Compound, Method, Minimum adsorbate–surface C–Al distance [Å], Intra-adsorbate C–O bond length [Å], Intra-adsorbate O–H bond length [Å]
adsorbed COH on Al-terminated Ni2Al3(10-11), rev-vdW-DF2, 2.06, 1.46, 0.97